Calculated properties

Mg2ZrCu (space group No. 129) | r2SCAN meta-GGA | net magnetization 0.00 Bohr magnetons per atom
ordered Ta1.5Nb0.5C (space group No. 156) | r2SCAN meta-GGA | net magnetization 0.00 Bohr magnetons per atom
SrBi6V4O20 (space group No. 2) | r2SCAN meta-GGA | net magnetization 0.00 Bohr magnetons per atom
Sr2Ti6O13 (space group No. 12) | r2SCAN+U | net magnetization 0.00 Bohr magnetons per atom